{"formula": "rutile SnO₂", "case": "point defect Y(Sn), charge +1, spin 1, about C2v symmetry, nucleus: Sn with 6 O at 1.99 to 2.16 Å, 2.16 Å from the atom with the most spin, mean of 2 alike", "xc": "DD-PBE0 on HSE06 geometries", "remark": "the isotropic part lacks core polarization", "isotropic ¹¹⁹Sn hyperfine coupling a [MHz]": 57.1, "axial ¹¹⁹Sn hyperfine coupling b (A∥ = a + 2b) [MHz]": 2.77}
{"formula": "m-HfO₂", "case": "Sn(Hf)–Sn(Hf) center, charge +1, spin 1/2, about C1 symmetry, nucleus: Sn with 6 O at 2.03 to 2.20 Å, part of the defect, 3.88 Å from the atom with the most spin", "xc": "PBEsol on HSE06 geometries", "remark": "the isotropic part lacks core polarization", "isotropic ¹¹⁹Sn hyperfine coupling a [MHz]": 35.0, "axial ¹¹⁹Sn hyperfine coupling b (A∥ = a + 2b) [MHz]": 0.54}